First-principles data

| formula | case | method | remark | Ga 1s BE shift (initial state only) vs. mean Ga BE of the defect-free film [eV] | change in the atom's initial-state Ga 1s binding energy on introducing the defect [eV] |
|---|---|---|---|---|---|
| amorphous InGaZnO4 (cooled at 3 K/ps) | Ga atom (bonded to 5 O; to 4 O without the defect; 2.78 Å from the defect) at interstitial H (charge -1; as H on metal; nearest metals In at 1.8 Å, Ga at 2.1 Å, Ga at 2.6 Å, Ga at 2.8 Å and Ga at 2.8 Å) | r2SCAN | not checked against measurements; a learned potential made the glass; usually not the lowest form at this charge; includes a lasting rearrangement of the glass; without the cell's charged background, about 0.2 eV higher per unit of positive charge; with the core hole its sign may differ | -0.13 | -0.10 |